Calculated properties

We ran PBEsol on a thin film exposing the (11-20) face of NbN (niobium nitride) (thickness of about 8 Å, with substitution of the outermost Nb by Ta) and found that its calculated E_gap is 0.00 eV.
We ran WC on a neutral Nb vacancy (site 4 of 4) in TaNb2P3 (space group Cm) (36-atom cell) (remark: doubtful) and found that its net spin magnetization integrated over the cell is 0.350 μ_B and its maximum local spin moment is 0.043 μ_B.
We ran PBE0 on arsenic replacing tellurium (As_{Te}) (site 2 of 3) in WMoSeTe3 (space group P3m1, trigonal) (1-in-12 replacement) and found that its calculated largest eigenvalue gap in the neighborhood of the Fermi level is 0.609 eV and its calculated highest occupied to lowest unoccupied eigenvalue gap is 0.000 eV.
We ran LDA+U on Al2TaVO8 (space group I-4, tetragonal) and found that its average volume per atom is 9.2 Å^3/atom.
We ran PBE on PdSe (palladium(II) selenide) (space group P6_3/mmc, hexagonal) (remark: doubtful: it includes the strain energy of another functional's geometry) and found that its formation energy is -0.22 eV atom⁻¹.
When indium replacing tin (In_{Sn}) in Hf2SnTe6 (space group P-3m1, trigonal) (1-in-4 replacement) is calculated with PBE+D3(BJ), the energy of substitution is -0.03 eV.
When a neutral fluorine self-interstitial (F_{i}) in α-calcium fluoride (24-atom supercell, F-rich conditions) is calculated with SevenNet-0+D3(BJ) (machine-learned potential), the ΔE_f is 0.17 eV.
When In5Ga3O12 (space group P1, triclinic) is calculated with PBE, the calculated E_gap is 1.09 eV.